Simulation summary

The reaction SiH2Cl2(g) → SiHCl2* + H* (dissociative adsorption) at the two atoms of one dimer (bare Si and bare Si) on biaxially strained (+3.0%) clean Si(001)-(2×1) (2.51 nm² slab cell) was studied in r2SCAN+rVV10, where its R(Si-Si) in the transition-state geometry, new bond equals 2.95 Å, its d(H–Si) at the TS (bond formed) equals 1.67 Å, its transition-state interatomic distance of the Si–H bond broken in the reaction equals 1.61 Å and its lower bound on the imaginary frequency of the transition state equals 82 1/cm.